First-principles data

crystal, symmetry, system, method, remark, result
Hg3Zn5S4Te4, Pm, "neutral Hg vacancy (next to 4 S), 32-atom cell", r²SCAN, -, mean outward displacement of first-shell atoms from the defect site -0.133 Å; greatest distance moved by any host atom 0.690 Å
Mg3PdAl3Ge2 (10-10) surface, P-62m, 11.7 Å film, HSE, -, DOS near EF (about ±0.2 eV) 0.209 states/eV per atom
Cs2BaCdHgS4, Cm, -, r²SCAN, -, GH 12.68 GPa; Young's modulus (Voigt–Reuss–Hill average) 32.09 GPa; enthalpy of mixing ΔH_mix from the C2/m end members Cs2BaCd2S4 and Cs2BaHg2S4 -0.805 meV per atom; VRH Poisson's ratio 0.266; longitudinal sound velocity vl (polycrystalline) 2.880 km/s; aggregate shear-wave velocity VS 1.627 km/s
AlB2-type BaGa2, P6/mmm, -, GGA-PBEsol, -, DOS near EF (about ±0.4 eV) 0.632 states/eV per atom
Ba2ZnAs2, C2/c, "substitutional Ga impurity at the Zn site, 1 in 6", GGA-PBEsol, -, substitution energy E_sub 0.43 eV
TiMo6 (010) surface, Fmmm, 11.1 Å film, LDA, doubtful: it includes the strain energy of another functional's geometry, specific surface energy 3.19 J m⁻²
Sc3Rh2Pt, P4/mmm, -, HSE, doubtful, DOS near EF (about ±0.2 eV) 0.408 states/eV per atom
ordered Sc2Al0.75In0.25Se, R-3m, -, SevenNet-l3i5 (machine-learned potential), -, cell volume per atom 21.6 A^3/atom